crystal, space group, case, method, remark, isotropic hyperfine coupling constant of ¹⁷⁷Hf [MHz], ¹⁷⁷Hf dipolar HFC A_dip (A∥ = A_iso + 2A_dip) [MHz]
baddeleyite-type HfO₂, -, "complex formed by a silicon-on-hafnium substitution and a magnesium-on-hafnium substitution, charge -1, spin 1/2, about C1 symmetry, nucleus: Hf with 7 O at 2.00 to 2.26 Å, 2.2 Å from the atom with the most spin", DD-PBE0 on HSE06 geometries, this charge is never the stable one; the isotropic part lacks core polarization, -20.3, -0.64
ordered Hf₀.₅Zr₀.₅O₂, No. 7, "complex formed by a hydrogen interstitial and a tantalum-on-hafnium substitution, polar orthorhombic phase, Hf and Zr in alternate (001) planes, charge -1, spin 1/2, about C1 symmetry, nucleus: Hf with 7 O at 2.09 to 2.33 Å and 1 H at 2.44 Å, 3.43 Å from the atom with the most spin", r2SCAN on HSE06 geometries, hardly checked against measurements for such a metal; the isotropic part lacks core polarization, -1.98, 1.74